PBE predicts that orthorhombic LaV<sub>2</sub>B<sub>6</sub> [#71] has a calculated bandgap of 0.00 eV.
r²SCAN+rVV10 gives α-P4S4 [C2/c] a calculated bandgap of 2.17 eV.